Computed values

## hexagonal VSn [P6/mmm], -1% (10-10) biaxial strain
DFT (PBEsol) results
DOS within ~0.2 eV of E_F: 0.804 states/eV per atom
strain energy per atom: 3.028 meV per atom
direction-averaged in-plane stress σ_ip (positive for tension): -2.491 GPa

## cubic K2LaRuO6 [Fm-3m]
MACE-MPA-0 (machine-learned potential) results
lowest zone-center optical phonon frequency (negative if imaginary): 31.60 cm-1

## tetragonal Sr2Zn3Ga4Si [P-4m2], -1.6% (001) biaxial strain
DFT (r2SCAN) results
out-of-plane strain ε_⊥ for the (001) orientation: 1.411 %

## rhombohedral LaAuCu2 [R3m]
DFT (PBEsol) results
DOS within ~0.2 eV of E_F: 0.621 states/eV per atom
mean carrier speed at the Fermi energy: 4.449 10⁵ m/s
E − E(Amm2): 49.09 meV per atom

## Ca2LiGa3Al4 [P-4m2], on the lattice of Ca2CuGa3Al4
PET-OMat-S (machine-learned potential) results
second-order elastic constant C44: 37.55 GPa
polycrystalline Poisson's ratio ν (Hill average): 0.245
polycrystalline P-wave velocity: 5.575 km/s
v_t (polycrystal): 3.238 km/s
Debye temperature from elastic constants: 396.2 K

## monoclinic SrCaAgMg [P21/m]
hybrid DFT (HSE06) results
DOS within ~0.4 eV of E_F: 0.567 states/eV per atom

## trigonal NiAgCu2In2 [P3m1]
hybrid DFT (HSE06) results
cell volume per atom: 16 Å^3/atom

## tetragonal Pb5CdSe3S3 [P4/mmm]
hybrid DFT (HSE06) results
cell volume per atom: 27 Å^3/atom